formula & case & method & shortest Cl-Mo distance [Å] & Bader charge of the Cl solute [e] & expansion normal to the boundary, relative to the clean one [Å] \\
\hline
chlorine at the Σ11 [1-10](113) symmetrical tilt grain boundary in body-centered cubic molybdenum & interstitial, 1.01 solute atoms per nm² & r²SCAN & 2.33 & -0.90 & 0.10 \\